Compound	Space group	measured	Functional	Calculated band-gap energy [eV]
tetragonal HgBeSe2	I-42d	-	HSE06 hybrid DFT	1.9
tetragonal ZnSb2	I-42d	-	r2SCAN+rVV10	0.5
monoclinic Pt3GeO8	C2/m	-	HSE06 hybrid DFT	1.7
cubic TaCoGe	F-43m	-	r2SCAN meta-GGA	1.4
InAlTe5	Cmc21	-	r2SCAN+rVV10	1.0
orthorhombic Cu2SiTe3	Cmc2_1	-	r2SCAN+rVV10	0.4
orthorhombic Al2Si2O7	Pmn2_1	-	HSE06 hybrid DFT	6.8
hexagonal La3AlTiS7	P6_3	-	HSE06 hybrid DFT	1.2
ZrSi	F-43m	ZrSi (phase not stated): band gap = 0 eV (metallic, no gap)	r2SCAN+rVV10	0.1
CsNaHg2F6	Pmc21	-	HSE06 hybrid DFT	3.1
triclinic Ga2OF4	P-1	-	r2SCAN+rVV10	4.0
orthorhombic CsInSb4	Fdd2	-	HSE06 hybrid DFT	0.8
Ca2InGa2GeSi2O12F	P21/m	-	HSE06 hybrid DFT	5.2
orthorhombic ZnAlGe5P3	Imm2	-	HSE06 hybrid DFT	0.4
SrGa2Si4	Cmc21	-	HSE06 hybrid DFT	0.0
monoclinic CdZnP4	Pc	-	HSEsol	2.1
monoclinic BiScO4	P2/c	-	G0W0 with spin-orbit coupling	3.0
monoclinic Li2ThWN4	Pc	-	r2SCAN meta-GGA	2.7
rhombohedral CdIn3AsSe4	R3m	-	HSEsol	1.7
α-Pb3V2O8	C2	-	r2SCAN+U	3.2
Cs2(NO3)I	Pnma	-	r2SCAN meta-GGA	3.6
tetragonal K2CaTe2	I4_1/acd	-	HSE06 hybrid DFT	3.1
rhombohedral La2Ti4O11	R-3c	-	r2SCAN meta-GGA	2.5
pyrochlore WO3	-	WO3 (phase not stated): band gap = 2.8 eV (indirect, approximate)	DD-r2SCANH with spin-orbit coupling	4.3
alpha-PbO	P4/nmm	band gap = 1.92 eV (α-PbO litharge, tetragonal)	HSE06 hybrid DFT	2.0
tetragonal CuI	-	CuI (F-43m): band gap = 2.95 eV (298 K)	HSE06 hybrid DFT	2.9
cubic PtAs2	Pa-3	band gap = 0.55 eV	HSE06 hybrid DFT	0.7
Hf8C2O	C2/m	-	r2SCAN meta-GGA	0.0
trigonal YTiRuO6	P312	-	HSE06 hybrid DFT	2.7
tetragonal YNi4P2	P4_2/mnm	-	r2SCAN meta-GGA	0.0
monoclinic CaZr2O5	P2_1/c	-	HSE06 hybrid DFT	5.0
tetragonal Sr4PbO5	I4	-	r2SCAN meta-GGA	3.2